Simulation summary

MoSn2O6 (space group P42/mnm); r²SCAN; theoretical maximum bandgap in the neighbourhood of the Fermi energy: 0.487 eV; theoretical energy separation between the highest filled and lowest empty states: 0.174 eV